Compound	System	Functional	Remark	Result
non-crystalline Ga-Zn oxide of metal composition Ga:Zn = 1:1	O atom (bonded to 1 Ga and 2 Zn; 3.38 Å from the defect) at interstitial H (charge -1; as H on metal; nearest metals Ga at 1.6 Å, Ga at 2.5 Å, Zn at 2.7 Å, Ga at 2.8 Å and Zn at 3.0 Å)	DFT (r2SCAN)	such values missed their lab check; a learned potential made the glass; usually not the lowest form at this charge; includes a lasting rearrangement of the glass	quadrupole coupling C_Q of ¹⁷O 5.27 MHz; field-gradient asymmetry η 0.64
amorphous In-Ga oxide (In:Ga = 1:1)	O atom (bonded to 1 In and 2 Ga; 2.25 Å from the defect) at interstitial H (charge -1; as a hydroxyl; nearest metals Ga at 2.6 Å, In at 2.6 Å, In at 2.6 Å, Ga at 3.1 Å and In at 3.2 Å)	HSE06 on r2SCAN geometries	such values missed their lab check; a learned potential made the glass; it may ionize in a larger cell; metals trap two of the electrons, and in HSE06 such forms are almost never as stable as charge +1; includes a lasting rearrangement of the glass	quadrupole coupling C_Q of ¹⁷O 5.60 MHz
non-crystalline In-Zn oxide of metal composition In:Zn = 1:5	O atom (bonded to 2 In and 2 Zn; 3.83 Å from the defect) at an O vacancy holding one H (charge -1; as H on metal; the missing O was bonded to 4 Zn; nearest metals Zn at 1.7 Å, Zn at 1.8 Å, Zn at 1.9 Å, Zn at 2.1 Å and Zn at 3.2 Å)	HSE06 on r2SCAN geometries	such values missed their lab check; a learned potential made the glass; it may ionize in a larger cell; metals trap two of the electrons, and in HSE06 such forms are almost never as stable as charge +1	quadrupole coupling C_Q of ¹⁷O 2.74 MHz
amorphous InGaZnO4 cooled from the melt at 3 K/ps	O atom (bonded to 1 Ga and 3 Zn; 2.87 Å from the defect) at an O vacancy with one H 2.2 Å away (charge -1; as H on metal; the missing O was bonded to 1 In, 1 Ga and 2 Zn; the metals nearest to the vacant site are Ga at 1.7 Å, Zn at 1.8 Å, Zn at 2.3 Å, In at 2.4 Å and Zn at 2.9 Å)	LAK on r2SCAN geometries	such values missed their lab check; a learned potential made the glass; metals trap two of the electrons, and in HSE06 such forms are almost never as stable as charge +1	quadrupole coupling C_Q of ¹⁷O 2.11 MHz
amorphous Ga2O3	O atom (bonded to 3 Ga; 2.83 Å from the defect) at an O vacancy holding one H (charge +1; as H on metal; the missing O was bonded to 3 Ga; nearest metals Ga at 1.8 Å, Ga at 2.2 Å, Ga at 2.3 Å, Ga at 3.1 Å and Ga at 3.6 Å)	LAK on r2SCAN geometries	such values missed their lab check; a learned potential made the glass	quadrupole coupling C_Q of ¹⁷O 4.92 MHz
amorphous In-Ga-Zn-O (In:Ga:Zn = 3:2:1)	O atom (bonded to 3 In and 1 Zn; 2.86 Å from the defect) at an O vacancy (charge 0; the missing O was bonded to 1 In, 1 Ga and 1 Zn; nearest metals In at 1.8 Å, Ga at 2.5 Å, Zn at 2.6 Å, Zn at 2.7 Å and In at 3.3 Å)	DFT (r2SCAN)	such values missed their lab check; a learned potential made the glass; it may ionize in a larger cell	quadrupole coupling C_Q of ¹⁷O 3.01 MHz; field-gradient asymmetry η 0.16
non-crystalline Ga-Zn oxide of metal composition Ga:Zn = 5:1	O atom (bonded to 3 Ga; 3.09 Å from the defect) at an O vacancy (charge +2; the missing O was bonded to 3 Ga and 1 Zn; nearest metals Ga at 1.9 Å, Ga at 2.3 Å, Zn at 2.5 Å, Ga at 2.8 Å and Ga at 3.0 Å)	DFT (r2SCAN)	such values missed their lab check; a learned potential made the glass; includes a lasting rearrangement of the glass	quadrupole coupling C_Q of ¹⁷O 6.58 MHz; field-gradient asymmetry η 0.37
amorphous Ga-Zn oxide (Ga:Zn = 1:2)	O atom (bonded to 2 Ga and 1 Zn; to 2 Ga and 2 Zn without the defect; 2.55 Å from the defect) at interstitial H (charge +1; as a hydroxyl; nearest metals Ga at 2.5 Å, Zn at 2.6 Å, Zn at 2.7 Å, Ga at 2.8 Å and Zn at 3.0 Å)	DFT (r2SCAN)	such values missed their lab check; a learned potential made the glass; includes a lasting rearrangement of the glass	quadrupole coupling C_Q of ¹⁷O 3.54 MHz; field-gradient asymmetry η 0.36
amorphous In-Ga-Zn-O (In:Ga:Zn = 1:3:2)	O atom (bonded to 2 Ga and 2 Zn; 2.61 Å from the defect) at an O vacancy holding two H (charge +2; as one H on metal and a hydroxyl; the missing O was bonded to 2 Ga and 2 Zn; nearest metals Zn at 1.5 Å, Ga at 1.9 Å, Zn at 2.2 Å, Ga at 2.3 Å and Ga at 3.3 Å)	HSE06 on r2SCAN geometries	such values missed their lab check; a learned potential made the glass	quadrupole coupling C_Q of ¹⁷O 1.88 MHz
amorphous In-Ga-Zn-O (In:Ga:Zn = 2:1:1)	O atom (bonded to 3 In; 3.58 Å from the defect) at an O vacancy holding one H (charge -1; as H on metal; the missing O was bonded to 3 In and 1 Zn; nearest metals Zn at 1.7 Å, In at 1.9 Å, In at 2.0 Å, In at 2.4 Å and Ga at 3.7 Å)	LAK on r2SCAN geometries	such values missed their lab check; a learned potential made the glass; it may ionize in a larger cell; metals trap two of the electrons, and in HSE06 such forms are almost never as stable as charge +1	quadrupole coupling C_Q of ¹⁷O 3.28 MHz
amorphous In-Zn oxide (In:Zn = 1:1)	O atom (bonded to 3 In and 1 Zn; 3.69 Å from the defect) at interstitial H (charge -1; as a hydroxyl; nearest metals Zn at 2.5 Å, In at 2.6 Å, In at 2.8 Å, Zn at 2.8 Å and In at 3.5 Å)	LAK on r2SCAN geometries	such values missed their lab check; a learned potential made the glass; it may ionize in a larger cell; metals trap two of the electrons, and in HSE06 such forms are almost never as stable as charge +1; includes a lasting rearrangement of the glass	quadrupole coupling C_Q of ¹⁷O 2.70 MHz
amorphous In2O3	O atom (bonded to 4 In; 3.39 Å from the defect) at an O vacancy holding one H (charge +1; as H on metal; the missing O was bonded to 3 In; nearest metals In at 2.1 Å, In at 2.2 Å, In at 2.3 Å, In at 3.1 Å and In at 3.2 Å)	LAK on r2SCAN geometries	such values missed their lab check; a learned potential made the glass	quadrupole coupling C_Q of ¹⁷O 1.65 MHz
amorphous In-Ga-Zn-O (In:Ga:Zn = 1:3:6)	O atom (bonded to 1 In, 1 Ga and 2 Zn; 3.31 Å from the defect) at an O vacancy holding one H (charge -1; as H on metal; the missing O was bonded to 1 In, 1 Ga and 2 Zn; nearest metals Zn at 1.5 Å, Ga at 1.7 Å, Zn at 2.0 Å, In at 2.6 Å and Ga at 3.5 Å)	DFT (r2SCAN)	such values missed their lab check; a learned potential made the glass; metals trap two of the electrons, and in HSE06 such forms are almost never as stable as charge +1	quadrupole coupling C_Q of ¹⁷O -2.37 MHz; field-gradient asymmetry η 0.67
amorphous In-Zn oxide (In:Zn = 2:1)	O atom (neighbours In at 2.04 Å (which has 4 O), In at 2.10 Å (5 O), In at 2.34 Å (5 O), In at 2.47 Å (6 O); 2.39 Å from the defect) at an O vacancy (charge +2; the missing O was bonded to 3 In and 1 Zn; nearest metals In at 2.3 Å, In at 2.3 Å, In at 2.6 Å, Zn at 2.7 Å and In at 3.3 Å)	DFT (r2SCAN)	such values missed their lab check; a learned potential made the glass; includes a lasting rearrangement of the glass	quadrupole coupling C_Q of ¹⁷O -2.18 MHz; field-gradient asymmetry η 0.15
amorphous In-Ga-Zn-O (In:Ga:Zn = 2:1:3)	O atom (bonded to 1 In and 3 Zn; to 2 In and 2 Zn without the defect; 3.73 Å from the defect) at an O vacancy holding one H (charge -1; as H on metal; the missing O was bonded to 3 In and 1 Zn; nearest metals In at 2.0 Å, In at 2.1 Å, Zn at 2.4 Å, Zn at 3.2 Å and Zn at 3.2 Å)	HSE06 on r2SCAN geometries	such values missed their lab check; a learned potential made the glass; it may ionize in a larger cell; metals trap two of the electrons, and in HSE06 such forms are almost never as stable as charge +1; includes a lasting rearrangement of the glass	quadrupole coupling C_Q of ¹⁷O -1.84 MHz
amorphous In-Zn oxide (In:Zn = 5:1)	O atom (bonded to 4 In at 2.08 to 2.30 Å), defect-free, quenched sample 5	r2SCAN with semicore states	such values missed their lab check; a learned potential made the glass	quadrupole coupling C_Q of ¹⁷O 1.59 MHz
non-crystalline In-Zn oxide of metal composition In:Zn = 1:3	O atom (bonded to 2 In and 2 Zn; 3.33 Å from the defect) at interstitial H (charge +1; as a hydroxyl; nearest metals Zn at 2.4 Å, Zn at 2.4 Å, Zn at 2.6 Å, Zn at 2.6 Å and In at 2.6 Å)	DFT (r2SCAN)	such values missed their lab check; a learned potential made the glass	quadrupole coupling C_Q of ¹⁷O 2.40 MHz; field-gradient asymmetry η 0.59
non-crystalline In-Ga oxide of metal composition In:Ga = 1:2	O atom (bonded to 1 In and 2 Ga at 1.86 to 2.25 Å), defect-free, quenched sample 6	r2SCAN with semicore states	such values missed their lab check; a learned potential made the glass	quadrupole coupling C_Q of ¹⁷O 6.02 MHz
non-crystalline In-Ga oxide of metal composition In:Ga = 1:5	O atom (bonded to 1 In and 2 Ga; 3.01 Å from the defect) at an O vacancy (charge 0; the missing O was bonded to 1 In and 2 Ga; nearest metals Ga at 1.5 Å, Ga at 1.7 Å, In at 2.2 Å, Ga at 3.5 Å and Ga at 3.6 Å)	HSE06 on r2SCAN geometries	such values missed their lab check; a learned potential made the glass	quadrupole coupling C_Q of ¹⁷O 4.15 MHz
amorphous In-Ga-Zn-O (In:Ga:Zn = 1:4:1)	O atom (bonded to 3 Ga and 1 Zn; 3.33 Å from the defect) at an O vacancy holding one H (charge -1; as H on metal; the missing O was bonded to 2 Ga; nearest metals Ga at 1.9 Å, Ga at 2.3 Å, Zn at 2.6 Å, Ga at 2.9 Å and Zn at 3.0 Å)	LAK on r2SCAN geometries	such values missed their lab check; a learned potential made the glass; metals trap two of the electrons, and in HSE06 such forms are almost never as stable as charge +1	quadrupole coupling C_Q of ¹⁷O -4.14 MHz
amorphous Ga-Zn oxide (Ga:Zn = 2:1)	O atom (bonded to 4 Ga; 2.84 Å from the defect) at an O vacancy with one H 3.5 Å away (charge -1; as H on metal; the missing O was bonded to 2 Ga and 1 Zn; the metals nearest to the vacant site are Ga at 1.3 Å, Ga at 1.8 Å, Zn at 2.1 Å, Ga at 3.2 Å and Ga at 3.5 Å)	DFT (r2SCAN)	such values missed their lab check; a learned potential made the glass; metals trap two of the electrons	quadrupole coupling C_Q of ¹⁷O 3.48 MHz; field-gradient asymmetry η 0.41
non-crystalline In-Ga oxide of metal composition In:Ga = 3:1	O atom (bonded to 4 In; to 3 In without the defect; 3.73 Å from the defect) at an O vacancy with one H 3.7 Å away (charge -1; as H on metal; the missing O was bonded to 2 In and 1 Ga; the metals nearest to the vacant site are In at 2.0 Å, In at 2.0 Å, In at 3.4 Å, In at 3.4 Å and In at 3.5 Å)	LAK on r2SCAN geometries	such values missed their lab check; a learned potential made the glass; metals trap two of the electrons, and in HSE06 such forms are almost never as stable as charge +1	quadrupole coupling C_Q of ¹⁷O -1.24 MHz
amorphous In-Ga-Zn-O (In:Ga:Zn = 1:2:1)	O atom (bonded to 1 In and 2 Ga; 2.75 Å from the defect) at an O vacancy holding two H (charge 0; as two H on metals; the missing O was bonded to 2 Ga and 1 Zn; nearest metals Ga at 1.7 Å, Zn at 2.6 Å, Ga at 2.6 Å, Ga at 3.1 Å and Ga at 3.1 Å)	HSE06 on r2SCAN geometries	such values missed their lab check; a learned potential made the glass; includes a lasting rearrangement of the glass	quadrupole coupling C_Q of ¹⁷O 5.94 MHz
non-crystalline Ga-Zn oxide of metal composition Ga:Zn = 1:5	O atom (bonded to 2 Ga and 1 Zn; 3.64 Å from the defect) at interstitial H (charge -1; as a hydroxyl; nearest metals Zn at 2.5 Å, Zn at 2.5 Å, Zn at 2.6 Å, Zn at 2.6 Å and Zn at 2.9 Å)	LAK on r2SCAN geometries	such values missed their lab check; a learned potential made the glass; it may ionize in a larger cell; metals trap two of the electrons, and in HSE06 such forms are almost never as stable as charge +1; includes a lasting rearrangement of the glass	quadrupole coupling C_Q of ¹⁷O 5.02 MHz
amorphous In-Ga-Zn oxide (In:Ga:Zn = 1:1:2)	O atom (bonded to 2 Ga and 1 Zn; 3.35 Å from the defect) at an O vacancy (charge +2; the missing O was bonded to 2 Ga and 1 Zn; nearest metals Zn at 2.6 Å, Ga at 2.9 Å, Ga at 3.0 Å, Zn at 3.1 Å and Zn at 3.2 Å)	DFT (r2SCAN)	such values missed their lab check; a learned potential made the glass; includes a lasting rearrangement of the glass	quadrupole coupling C_Q of ¹⁷O 5.62 MHz; field-gradient asymmetry η 0.34
amorphous In-Ga-Zn-O (In:Ga:Zn = 2:3:1)	O atom (bonded to 2 In and 1 Ga; 2.78 Å from the defect) at an O vacancy (charge 0; the missing O was bonded to 2 In, 1 Ga and 1 Zn; nearest metals In at 1.9 Å, Ga at 2.2 Å, Zn at 2.4 Å, In at 2.8 Å and Ga at 3.5 Å)	HSE06 on r2SCAN geometries	such values missed their lab check; a learned potential made the glass	quadrupole coupling C_Q of ¹⁷O 5.29 MHz
amorphous In-Ga-Zn-O (In:Ga:Zn = 3:1:1)	O atom (bonded to 3 In and 1 Ga; 2.58 Å from the defect) at an O vacancy with one H 3.6 Å away (charge -1; as H on metal; the missing O was bonded to 3 In; the metals nearest to the vacant site are Ga at 1.7 Å, In at 1.7 Å, In at 2.3 Å, In at 3.1 Å and In at 3.1 Å)	HSE06 on r2SCAN geometries	such values missed their lab check; a learned potential made the glass; it may ionize in a larger cell; metals trap two of the electrons, and in HSE06 such forms are almost never as stable as charge +1	quadrupole coupling C_Q of ¹⁷O 3.98 MHz
non-crystalline In-Zn oxide of metal composition In:Zn = 1:2	O atom (bonded to 3 In and 1 Zn; 3.52 Å from the defect) at an O vacancy (charge 0; the missing O was bonded to 2 In and 2 Zn; nearest metals In at 1.5 Å, Zn at 1.9 Å, Zn at 2.4 Å, In at 2.5 Å and Zn at 2.9 Å)	HSE06 on r2SCAN geometries	such values missed their lab check; a learned potential made the glass; includes a lasting rearrangement of the glass	quadrupole coupling C_Q of ¹⁷O -2.90 MHz
amorphous In-Ga-Zn oxide (In:Ga:Zn = 10:1:1)	O atom (bonded to 3 In and 1 Zn; 2.88 Å from the defect) at an O vacancy with one H 2.7 Å away (charge -1; as H on metal; the missing O was bonded to 3 In; the metals nearest to the vacant site are Ga at 1.6 Å, In at 2.1 Å, In at 2.1 Å, In at 2.2 Å and In at 3.9 Å)	DFT (r2SCAN)	such values missed their lab check; a learned potential made the glass; it may ionize in a larger cell; metals trap two of the electrons, and in HSE06 such forms are almost never as stable as charge +1	quadrupole coupling C_Q of ¹⁷O 2.75 MHz; field-gradient asymmetry η 0.37
amorphous In-Ga-Zn-O (In:Ga:Zn = 2:1:2)	O atom (bonded to 2 In and 2 Zn; 2.57 Å from the defect) at interstitial H (charge +1; as a hydroxyl; nearest metals Zn at 2.4 Å, In at 2.7 Å, In at 2.7 Å, In at 2.8 Å and Zn at 2.9 Å)	DFT (r2SCAN)	such values missed their lab check; a learned potential made the glass	quadrupole coupling C_Q of ¹⁷O -2.56 MHz; field-gradient asymmetry η 0.43
amorphous In-Ga-Zn oxide (In:Ga:Zn = 5:1:6)	O atom (bonded to 1 In and 3 Zn; to 2 In and 2 Zn without the defect; 2.39 Å from the defect) at an O vacancy (charge +2; the missing O was bonded to 4 Zn; nearest metals Zn at 2.0 Å, Zn at 2.1 Å, Zn at 2.1 Å, Zn at 2.3 Å and Ga at 3.3 Å)	DFT (r2SCAN)	such values missed their lab check; a learned potential made the glass	quadrupole coupling C_Q of ¹⁷O -1.88 MHz; field-gradient asymmetry η 0.53
amorphous In-Ga oxide (In:Ga = 2:1)	O atom (bonded to 4 In at 2.11 to 2.26 Å), defect-free, quenched sample 6	r2SCAN with semicore states	such values missed their lab check; a learned potential made the glass	quadrupole coupling C_Q of ¹⁷O 1.45 MHz